First-principles data

## an Al dangling bond (backed by three N) with Ge in place of the Al near the interface of Si3N4 on the polar faces of Al0.25Ga0.75N, 0.7 Å into the Al0.25Ga0.75N from interface 1, the metal face, (0001), of Al0.25Ga0.75N against Si3N4
r2SCAN results
remark: one site in one model; one charge is only metastable; the same calculation in HSE06 missed its lab check
(0/-1) charge transition level above the VBM of Al0.25Ga0.75N: 3.71 eV